Calculated properties

thermally activated ALD of Rh on rhodium (100) with a Rh(hexafluoroacetylacetonato)(CO)₂ half-cycle followed by the SiH₄ half-cycle, doses: 10 Pa for 2 s then 100 Pa for 10 s, with 5 s purges, hfac: hexafluoroacetylacetonate by a mean-field microkinetic model on r2SCAN+rVV10//rev-vdW-DF2 (worse than guessing on published processes) (remark: this model missed its lab check; the model has no sink for the precursor's carbon, so any that stays limits growth; no growth of Rh, with solid SiO2 favoured; that may be false, as this functional puts deposition too far uphill) -> net Rh deposition per ALD cycle at 100 °C 0.00 atoms/nm²